Simulation summary

| crystal | space group | method | result | experimental value |
|---|---|---|---|---|
| stannic selenide | Fd-3m | DFT-LDA | strong optical absorption onset E_onset at 10 μm⁻¹ 1.969 eV; 589 nm reflectivity 36.07 %; refractive index at 589 nm 3.902; refractive index at 193 nm 1.137; optical constant k at λ = 193 nm 2.425 | SnSe2 (P-3m1): refractive index = 2.88 (along c) |
| AlNbZrC | P6_3mc | MACE-MPA-0 (machine-learned potential) | frequency of the lowest Γ-point optical mode (negative values denote imaginary frequencies) 68.65 1/cm | - |